DFT results

r²SCAN+rVV10 predicts that PtP2H2 [No. 227] has a volume of 15 Å³/atom.
r²SCAN+U predicts that KCr3O6 [No. 12] has a volume of 12 Å³/atom.
an optimally tuned hybrid (PBE-based, with a spin-orbit correction) gives Ba2CaWO6 [No. 225] a calculated excess of the least direct gap over the band gap, by the optimally tuned hybrid of 0.06 eV.
r2SCAN predicts that delta-LiV2O5 [Cmcm] has a formation energy of -2.6 eV/atom.
a test of r²SCAN+U's magnetic order (no splitting calculated) predicts that TiF2 [P42/mnm] has a mean altermagnetic splitting in HSE06 of 0.000 eV.
r²SCAN+rVV10 predicts that CsYCdTe3 [No. 63] has a magnetic moment of 0.0 μB/atom.
r2SCAN predicts that Sc2O2S [No. 194] has a density of 3.78 g/cm³, an energy above competing phases of -34 meV/atom and a cohesive energy of 6.68 eV/atom.
HSE06 gives K2C2O5 [No. 4] a calculated band gap of 7.0 eV.
r2SCAN predicts that SrTiSiO5 [No. 15] has a shear modulus of 62 GPa and a Young's modulus of 161 GPa.
r²SCAN+D4 gives HgIBr [No. 4] a density of 6.09 g/cm³ and an energy above competing phases of 8 meV/atom.
PBE predicts that FrFeCoAs2 [No. 129] has a formation energy of -0.3 eV/atom.
HSEsol predicts that Tl2PbBr6 [Fm-3m] has a magnetic moment of 0.0 μB/atom.